{"compound": "Ga2AlP3", "space_group": "I-4m2", "method": "G0W0 with the Wannier-Mott model (from r2SCAN)", "remark": "with the binding by the Wannier-Mott model", "lowest G₀W₀-BSE excitation energy at Q = 0 [eV]": 2.72}
{"compound": "beta-gallium(III) nitride", "method": "G0W0 with the Wannier-Mott model (from r2SCAN)", "lowest G₀W₀-BSE excitation energy at Q = 0 [eV]": 3.27}
{"compound": "zirconium(IV) molybdate", "space_group": "C2/m", "method": "G0W0 with the Bethe-Salpeter equation (from r2SCAN)", "lowest G₀W₀-BSE excitation energy at Q = 0 [eV]": 3.98, "first singlet exciton binding energy using G0W0 levels [eV]": 1.00}